Zn4SeTe3 (R3m) / PET-OMAD-S (machine-learned potential) / bulk elastic modulus 51 GPa
SnPb (Fm-3m) / r2SCAN+rVV10 / bulk elastic modulus 49 GPa
Bi2O2Te (I4/mmm), on the lattice of Bi2O2Se / PBE+D3(BJ) / bulk elastic modulus 112 GPa
Sc3SnC (Pm-3m) / r2SCAN meta-GGA / bulk elastic modulus 109 GPa